First-principles data

According to r2SCAN+D4, LaBiO2I2 (space group P4mm) has an E_form of -2.08 eV atom⁻¹.

According to r2SCAN, orthorhombic hafnium tin oxide HfSn3O8 (space group Cmmm) has an ion-clamped dielectric constant (r²SCAN) of 4.14.

According to r2SCAN, a (112) slab of orthorhombic manganese phosphide Mn2P (space group Pnma) has a surface formation energy of 1.58 J m⁻².

According to r2SCAN, Pd7B4 (space group P21/c) has a computed Eg of 0.00 eV.